PBE gives cubic bismuth dioxide(111) surface (remark: perhaps lowered by a distortion) a surface energy of 0.31 J/m2.
r2SCAN gives K2Cu9S6 (space group Pmm2) a volume of 17.7 Å³/atom.
r2SCAN gives CeRu3C(100) surface (space group Pm-3m) a surface energy of 2.15 J/m2.
B3LYP-D3(BJ) saddle energies with OrbMol vibrations in Eyring rates predicts that HF with O=C(O)C(F)(F)C(F)(F)F, 120 °C, 15000 Pa (remark: the pressure is the additive's, beside 1,000 Pa of HF) has a helper's share of the nitride's rate of 1, a log10 of the nitride's etch rate in nm/min of 0.34 and a log10 of the selectivity for nitride of 9.02.
r2SCAN+rVV10 predicts that La2CI2 (space group R-3m) has a formation energy of -1.10 eV/atom.
RPBE predicts that the (101) surface of YbPtAl (space group Pnma) has a barrier to splitting gaseous H2 in RPBE of 0.40 eV, an energy of H2's fragments side by side in RPBE of -0.17 eV and a transition-state energy for splitting H2 in RPBE of 0.40 eV.
PBEsol gives NaCaAlH6 (space group F-43m) a density of 1.81 g/cm³.
r2SCAN+rVV10 gives TaV (space group Cmmm) a formation energy of 0.06 eV/atom.
r2SCAN predicts that WS2, doped with 10^20.7 cm⁻³ Nb, grown at 1100 °C with anion share 0.8 (remark: an upper limit) has a log10 of the compensating charge per cm³ of 12.
r2SCAN (Freysoldt) gives Y2O3 at Δμ(O) = −2 eV with an atom missing from a fourfold-coordinated site adjacent to magnesium a depth of the first electron of 1.75 eV, a relaxation energy of the first electron of 0.883 eV, a correlation energy U of 0.968 eV and a binding energy of 1.30 eV.
HSE (33% exact exchange) defect energies with mass action predicts that beryllium-doped CuGaS2 with a dopant concentration of 10^18.5 cm⁻³, annealed at 375 °C after growth at 950 °C, an anion share of 1, a copper share of 1 and a hydrogen partial pressure of 10^−1.5 bar (remark: hydrogen from H2 or its compound with the anion, whichever gives it the lower chemical potential) has a log10 of the compensating charge per cm³ of 17.53 and a supersaturation of -0.565 eV.
LDA (charged gate) gives H/Si2/H under 0.5% tensile strain at an electron concentration of 1.7×10¹³ cm⁻² a Stark shift of the gap of -5 meV, a gate voltage of 2.04 V and a capacitance-equivalent thickness of 1.64 nm.